{"formula": "AlBN₂", "sg": "P-4m2", "xc": "GW (G0W0@PBE)", "calculated minimum direct band gap [eV]": 4.472}
{"formula": "In₂Ga₂P₃Sb", "sg": "P3m1", "xc": "GFN1-xTB (tight binding)", "remark": "without LO-TO splitting", "top zone-centre optical mode [1/cm]": 361}